compound & space group & method & calculated bandgap [eV] \\
\hline
Zr2NiGa3 & R-3m & optPBE-vdW & 0.00 \\